Calculated properties

formula & space group & case & method & result & experiment \\
\hline
orthorhombic Cs₂CdGeTe₄ & Pca2₁ & - & r2SCAN+rVV10 & E_form -0.73 eV atom⁻¹ & - \\
hexagonal ScZr₂ & P6/mmm & - & PBEsol & compression modulus 87 GPa & - \\
FeCoSi2 & P21/m & - & r2SCAN+DMFT at 600 K with a fixed double counting & light transmittance τv (metal film, thickness 10 nm, DMFT) 27 %; theoretical paramagnetic-state gap in the dynamical mean-field theory calculation of optical properties 0.0 eV; DMFT optical conductivity integrated up to 0.5 eV, normalized to the band-structure value 90 %; DMFT absorption coefficient at 5000 nm 15.1 per μm; R(5000 nm) from DMFT 71 %; solar absorptance αs of a planar surface (DMFT) 53 % & - \\
CsCl-type YCu & - & - & r2SCAN+rVV10 & shear modulus of elasticity 38 GPa; E 99 GPa & - \\
Ba4SrFeTa2O12 & C2/m & - & r2SCAN+U & theoretical density 6.98 g/cc; decomposition energy ΔEd (compound minus competing phases) 40 meV/atom & - \\
orthorhombic AuGaSe₂ & Ibam & temperature: 600, bands: hse06, carriers: holes, doping: 19 & phonons at Γ and the response to a field (r2SCAN+rVV10) & static relative permittivity supplied to AMSET 9.7; effective polar optical phonon energy ħω_po 30 meV & - \\
cubic Bi₁₂SiO₂₀ (bismuth silicon oxide) & I23 & - & HSE06 & total magnetic moment per atom 0.00 μB per atom & - \\
hexagonal KSr₃Ta₄O₁₂ & P-6m2 & - & r2SCAN & width of the spectral range with hyperbolic behavior 0.00 eV; CIELAB chroma 5; lightness L* 43; a* 5; CIELAB b* -1; solar absorptance of a flat surface 81 % & - \\
tetragonal MgZnBe₂S₄ & I-4 & temperature: 300, grain: 20, mass of: Zn, mass: 24.3 & Boltzmann equation in r2SCAN, with Zn's mass set to 24.3 & mean phonon thermal conductivity κph for 20 nm grains at room temperature from the Boltzmann transport equation with r2SCAN force constants and an altered mass for one atomic species 6.25 W m⁻¹ K⁻¹ & - \\
6H-gallium(III) phosphide & - & (21-30) surface & r2SCAN & surface energy γ 0.97 J/m^2 & GaP (F-43m): surface energy = 0.94 J/m² ((110) face, fracture energy, fracture experiments) \\
rhombohedral Zn₄GeSiS₄ & R3m & - & r2SCAN & compression modulus 77 GPa & - \\
trigonal NaLuF₄ (sodium lutetium tetrafluoride) & P3 & - & HSE06 & theoretical minimum vertical gap between the valence and conduction bands 9.79 eV & - \\
triclinic Dy₄MgScAlZrO₁₂ & P-1 & - & r2SCAN+rVV10 & V/N 11.5 Å3/atom & - \\
trigonal HfTeSe & P3m1 & - & r2SCAN & theoretical density 7.21 g/cc; decomposition energy ΔEd (compound minus competing phases) 9 meV/atom & - \\
monoclinic BaSeO₃ (barium selenite) & Cc & - & r2SCAN & compression modulus 35 GPa & - \\
trigonal Sr₃Ca₂Pt₄Zn₂P₆ & P-3m1 & - & r2SCAN & V/N 20.8 Å3/atom & - \\
hexagonal TaWC₂ & P6₃/mmc & - & G0W0@r2SCAN & hot-electron lifetime at 2 eV (G0W0) 6.3 fs; hot-electron inelastic mean free path at 2 eV calculated with G0W0 2.6 nm; hot-electron inelastic mean free path at 5 eV calculated with G0W0 0.8 nm; hot-hole lifetime at 2 eV (G0W0) 17.4 fs; inelastic scattering length of holes at 2 eV in the G0W0 approximation 6.3 nm & - \\
monoclinic Cs₄Hg₃ZnGa₄Te₁₂ & C2/c & - & r2SCAN & shear modulus of elasticity 10 GPa; E 25 GPa & - \\
monoclinic Te₈S & C2 & - & r2SCAN+rVV10 & theoretical density 5.82 g/cc; decomposition energy ΔEd (compound minus competing phases) 22 meV/atom; cohesive energy Ec 2.55 eV atom⁻¹ & - \\
YSc(BO3)2 & R-3 & - & r2SCAN & V/N 10.9 Å3/atom & - \\
hexagonal YbTe (ytterbium monotelluride) & P6₃/mmc & - & r2SCAN & compression modulus 42 GPa & YbTe (Fm-3m): bulk modulus = 46 GPa \\
cubic IrSi (iridium monosilicide) & P2₁3 & - & HSE06, intrinsic part, bands filled at 300 K & spin Hall conductivity (HSE06) 33 ħ/e S/cm; σSH (HSE06, spin ∥ spin current) 28 ħ/e S/cm & - \\
wurtzite aluminium antimonide & - & start: r²SCAN & G0W0@r2SCAN & lowest direct r2SCAN+G0W0 bandgap 1.90 eV; Eg,dir − Eg (G0W0 on r2SCAN) 0.00 eV & AlSb (F-43m): smallest direct gap = 2.22 eV (300 K, optical) \\
rhombohedral Rb₄Zn₇Pb₆Sb₁₀ & R3c & - & HSE06 & total magnetic moment per atom 0.00 μB per atom & - \\